DFT results

gaseous TiF4(NMe3)⁻, doublet, anion of: tetrafluoro(trimethylamine)titanium | ωB97X-D3(BJ) | largest fluorine–titanium–nitrogen bond angle 175 deg